At the MGGAC level, a (1 0 0)-oriented Cu₂HgS₄Si surface in I4̄2m (5.4 Å slab) shows a calculated energy gap of 1.24 eV.

According to PBEsol+D3(BJ), the (100) surface of SrZnGa2Sn in Imm2 (8.9 Å film) has a vacuum work function of 3.89 eV.

At the r²SCAN+D3(BJ) level, Mo₂S₃Te in C2/m shows an atomic volume of 20.0 Å³/atom.

At the r²SCAN+rVV10 level, a (112̄0)-oriented CGe₈Sn surface in R3m (7.9 Å slab) (remark: doubtful: it includes the strain energy of another functional's geometry) shows a specific surface energy of 0.91 J/m^2.

According to HSE06, cinnabar-type CdTe has a calculated largest energy gap near the Fermi level of 0.861 eV and a calculated ε(lowest unoccupied) − ε(highest occupied) of 0.861 eV. When CdTe (phase not stated) is measured, the band gap is 1.44 eV (298 K, one of two phases listed, phase not identified).

At the LDA level, Ag2AuNTe4 in P-421m shows a formation enthalpy of 0.32 eV per atom.

At the r²SCAN+rVV10 level, As substituting for Sb in Cs2PbSbH in P21/m (1 in 8) shows a calculated largest energy gap near the Fermi level of 0.567 eV and a calculated ε(lowest unoccupied) − ε(highest occupied) of 0.567 eV.

According to LDA, Si at the In position (SiIn) in chalcopyrite GaInSb₂ (substitution level 1/8) (remark: doubtful: it includes the strain energy of another functional's geometry) has a ΔE_sub of 1.14 eV.

At the LDA level, a (0 1 0)-oriented AgAlSr₂ surface in P2₁/m (11.6 Å slab) shows a N(E) within ~0.2 eV of EF of 0.766 states/eV per atom.

At the r²SCAN+SOC level, Al at the Mg position (AlMg) in CuMgY in Pbcm (substitution level 1/8) shows a N(E) within ~0.4 eV of EF of 0.631 states/eV per atom.

According to SCAN, a sheet of BiHO₆Se₂ in Cc (2 monolayers) (remark: doubtful) has an electron affinity (EA) of 2.40 eV.

At the LDA level, I at the Se position (ISe) (next to 4 Cd) in Cd₃Hg₃S₄Se₂ in P3m1 (substitution level 1/6) (remark: doubtful: it includes the strain energy of another functional's geometry) shows a ΔE_sub of 0.40 eV.